{"formula": "(010)-oriented orthorhombic SnAg2Se2Te surface", "sg": "Cmc2_1", "case": "slab thickness = 11.3 Å", "xc": "HSE", "calculated electronic band gap [eV]": 1.39}
{"formula": "WMoGe4", "sg": "P4/mmm", "case": "(110) surface, 9.3 Å film", "xc": "HSE", "calculated electronic band gap [eV]": 0.00}